First-principles data

crystal & space group & system & functional & remark & result \\
\hline
SnSiGe2 & Amm2 & neutral H interstitial, 32-atom cell, from the pure elements & HSE06 & doubtful: it includes the strain energy of another functional's geometry & formation energy 1.59 eV \\
hexagonal zirconium monophosphide & - & - & PBEsol & - & density of states within about 0.4 eV of the Fermi level 0.294 states/eV per atom \\
ZnBeSe$_2$ & P-4m2, no. 115 & - & r²SCAN & - & lattice constant a 3.812 Å; lattice constant c 5.469 Å \\
Y$_5$SiSe$_4$ & I4/m, no. 87 & - & r²SCAN & - & density of states within about 0.4 eV of the Fermi level 0.402 states/eV per atom \\
ordered In$_{0.2}$Ga$_{0.2}$Al$_{0.6}$Sb & P1, no. 1 & - & DD-r²SCANH & - & calculated widest gap near the Fermi level 1.356 eV; calculated gap between filled and empty levels 1.356 eV \\
V6Co5Ir & Immm & - & PBEsol & - & density of states within about 0.4 eV of the Fermi level 1.217 states/eV per atom; spin polarisation near the Fermi level 28.22 %; largest spin moment on one atom 1.334 μB \\
Ta4CN3 & P-6m2 & O substituting for N (site 1 of 2), 1 in 12 & MACE-MPA-0 (machine-learned potential) & - & substitution energy -0.53 eV \\
ordered Mg$_{0.2}$Cd$_{0.8}$Se$_{0.4}$Te$_{0.6}$ (11-20) surface & R3m, no. 160 & 6.7 Å thick film & PET-MAD-S 1.6 (machine-learned potential) & - & surface energy 0.35 J/m2 \\